First-principles data

1. a-InGaZnO$_4$, O atom (bonded to 2 In, 1 Ga and 1 Zn; 3.29 Å from the defect) at interstitial H (charge -1; as H on metal; nearest metals In at 1.8 Å, In at 1.9 Å, Ga at 3.1 Å, Ga at 3.2 Å and Zn at 3.4 Å): r2SCAN (remark: not checked against measurements; a learned potential made the glass; usually not the lowest form at this charge; includes a lasting rearrangement of the glass; without the cell's charged background, about 0.2 eV higher per unit of positive charge; with the core hole its sign may differ) initial-state oxygen 1s core-electron binding energy minus its mean value in the film without defects 0.57 eV, O 1s binding energy shift in the initial-state approximation, relative to the same atom without the defect 0.13 eV